Calculated properties

Task: estimate the DFT-PBEsol result for Y2ScInN4 (space group I-4m2).
Answer: formation energy from the elements -1.6 eV/atom